K$_{5}$Na$_{2}$LiSi$_{8}$ in Pbca, orthorhombic; r2SCAN meta-GGA; bulk elastic modulus 20 GPa
AuTaO$_{3}$ in C2/m, monoclinic; r2SCAN meta-GGA; bulk elastic modulus 78 GPa
Tl4BaSe7 in P4/mbm; r2SCAN+rVV10; bulk elastic modulus 38 GPa
Cu4Au7Ge in P4/mmm; r2SCAN meta-GGA; bulk elastic modulus 149 GPa
KAgTa$_{2}$Si$_{4}$O$_{14}$ in P2$_{1}$, monoclinic; r2SCAN meta-GGA; bulk elastic modulus 90 GPa
Cd1 Cu2 Ge1 S3 Se1 in Cm; r2SCAN meta-GGA; bulk elastic modulus 74 GPa
Cs$_{7}$Pb$_{7}$O$_{9}$(BO$_{3}$) in R3, rhombohedral; r2SCAN meta-GGA; bulk elastic modulus 18 GPa
SrLa$_{5}$BiSe$_{7}$ in P1, triclinic; r2SCAN meta-GGA; bulk elastic modulus 58 GPa